DFT results

LaScMgSn2 in I-4m2 / r2SCAN / colour CIELAB (L*): 74 / colour CIELAB (a*): 1 / colour CIELAB (b*): 6 / colour CIELAB (C*): 6
W2RuB2 in Pnnm / r2SCAN / colour CIELAB (L*): 82 / colour CIELAB (a*): 0.00 / colour CIELAB (b*): 5 / colour CIELAB (C*): 5
MnPt6Al in P4/mmm / r2SCAN / colour CIELAB (L*): 81 / colour CIELAB (a*): 3 / colour CIELAB (b*): -4 / colour CIELAB (C*): 5
Li3AgHg in C2/c / r2SCAN / colour CIELAB (L*): 89 / colour CIELAB (a*): 0.00 / colour CIELAB (b*): 5 / colour CIELAB (C*): 5
Sr2AmVO6 in Fm-3m / r2SCAN / colour CIELAB (L*): 35 / colour CIELAB (a*): 2 / colour CIELAB (b*): -17 / colour CIELAB (C*): 17
ZrFe3Ge2 in P63/mmc / r2SCAN / colour CIELAB (L*): 78 / colour CIELAB (a*): 2 / colour CIELAB (b*): 7 / colour CIELAB (C*): 7
Ni2PtZn in P4/mmm / r2SCAN / colour CIELAB (L*): 83 / colour CIELAB (a*): 1 / colour CIELAB (b*): 0.00 / colour CIELAB (C*): 1
LaY2Cu2Al7 in R-3m / r2SCAN / colour CIELAB (L*): 82 / colour CIELAB (a*): -1 / colour CIELAB (b*): 1 / colour CIELAB (C*): 1
Y2ScZr3N6 in C2/m / r2SCAN / colour CIELAB (L*): 76 / colour CIELAB (a*): 24 / colour CIELAB (b*): 70 / colour CIELAB (C*): 75
ErNiSn in Pnma / r2SCAN / colour CIELAB (L*): 72 / colour CIELAB (a*): 4 / colour CIELAB (b*): 2 / colour CIELAB (C*): 5
SrMg3In in P21/m / r2SCAN / colour CIELAB (L*): 85 / colour CIELAB (a*): 0.00 / colour CIELAB (b*): -2 / colour CIELAB (C*): 2
Sc3WB7 in Cmcm / r2SCAN / colour CIELAB (L*): 72 / colour CIELAB (a*): 1 / colour CIELAB (b*): 0.00 / colour CIELAB (C*): 1
EuHg in Pm-3m / r2SCAN / colour CIELAB (L*): 78 / colour CIELAB (a*): 2 / colour CIELAB (b*): -3 / colour CIELAB (C*): 4
TiVMoIr in F-43m / r2SCAN / colour CIELAB (L*): 82 / colour CIELAB (a*): 2 / colour CIELAB (b*): -3 / colour CIELAB (C*): 3
YHfCo4 in F-43m / r2SCAN / colour CIELAB (L*): 82 / colour CIELAB (a*): 0.00 / colour CIELAB (b*): 1 / colour CIELAB (C*): 1
Ca8CuN2 in C2/m / r2SCAN / colour CIELAB (L*): 66 / colour CIELAB (a*): 3 / colour CIELAB (b*): 11 / colour CIELAB (C*): 11